DFT results

[r2SCAN+rVV10] TiF2 (Fm-3m): mass density = 4.27 g/cc, atomisation energy per atom = 5.48 eV/atom; vs observed: TiF2 (phase not stated): density = 3.79 g/cm³ (powder, 298 K)
[r2SCAN+rVV10] CaTiF6 (R-3): mass density = 2.96 g/cc, atomisation energy per atom = 5.49 eV/atom
[PBEsol] Mg2VN3 (Cc): mass density = 3.47 g/cc
[r2SCAN] Zr2Re (I4/mmm): mass density = 10.20 g/cc, decomposition energy ΔEd (compound minus competing phases) = 46 meV atom⁻¹, atomisation energy per atom = 6.49 eV/atom, DOS at EF = 0.45 per eV per atom
[r2SCAN+rVV10] MoO3·H2O (C2): mass density = 3.69 g/cc, decomposition energy ΔEd (compound minus competing phases) = 17 meV atom⁻¹, atomisation energy per atom = 4.79 eV/atom; vs observed: H2MoO4 (phase not stated): density = 3.112 g/cm³
[r2SCAN+rVV10] Cd2ZnTeO6 (R3): mass density = 6.99 g/cc, decomposition energy ΔEd (compound minus competing phases) = 22 meV atom⁻¹, atomisation energy per atom = 3.80 eV/atom
[r2SCAN] Rh2MoO6 (P42/mnm): mass density = 6.85 g/cc, decomposition energy ΔEd (compound minus competing phases) = -14 meV atom⁻¹, atomisation energy per atom = 5.16 eV/atom, DOS at EF = 0.27 per eV per atom
[vdW-DF-cx] Sn3SeS2 (P21/m): mass density = 5.67 g/cc, decomposition energy ΔEd (compound minus competing phases) = 9 meV atom⁻¹
[r2SCAN] LiZr2RhIn2 (P4/mmm): mass density = 7.54 g/cc, decomposition energy ΔEd (compound minus competing phases) = 98 meV atom⁻¹, atomisation energy per atom = 4.36 eV/atom, DOS at EF = 0.76 per eV per atom
[r2SCAN+rVV10] PdTeO3 (C2/m): mass density = 6.17 g/cc, decomposition energy ΔEd (compound minus competing phases) = 98 meV atom⁻¹, atomisation energy per atom = 3.92 eV/atom
[vdW-DF-cx] AgBr (P-3m1): mass density = 5.79 g/cc, decomposition energy ΔEd (compound minus competing phases) = 44 meV atom⁻¹; vs observed: AgBr (rock salt, Fm-3m): density = 6.476 g/cm³ (single crystal, 300 K, X-ray)
[r2SCAN] LiMg2Ag (P4/mmm): mass density = 3.60 g/cc, decomposition energy ΔEd (compound minus competing phases) = 47 meV atom⁻¹, atomisation energy per atom = 2.11 eV/atom, DOS at EF = 0.31 per eV per atom
[r2SCAN+rVV10] Li4CaSn4Te7 (P-3m1): mass density = 5.20 g/cc, decomposition energy ΔEd (compound minus competing phases) = 35 meV atom⁻¹, atomisation energy per atom = 3.30 eV/atom
[r2SCAN+rVV10] Li3TiS3I (Pm): mass density = 3.16 g/cc, decomposition energy ΔEd (compound minus competing phases) = 74 meV atom⁻¹, atomisation energy per atom = 4.00 eV/atom
[rev-vdW-DF2] FeOCl-type ZrNBr: mass density = 4.74 g/cc, decomposition energy ΔEd (compound minus competing phases) = 44 meV atom⁻¹
[r2SCAN+D3] Na3NbSeS3 (R3m): mass density = 3.07 g/cc, decomposition energy ΔEd (compound minus competing phases) = 16 meV atom⁻¹